r2SCAN predicts that half-Heusler MgPtSb (F-43m) has a minimum optical phonon frequency ω_min at the Γ point (imaginary modes negative) of 135.0 1/cm.